| compound | symmetry | functional | formation energy from the elements [eV atom⁻¹] | experimental value |
|---|---|---|---|---|
| beta-cristobalite-type germania | I$\bar{4}$2d | r2SCAN | -1.72 | GeO2 (phase not stated): formation enthalpy = -538 kJ/mol, or -1.86 eV/atom (298 K) |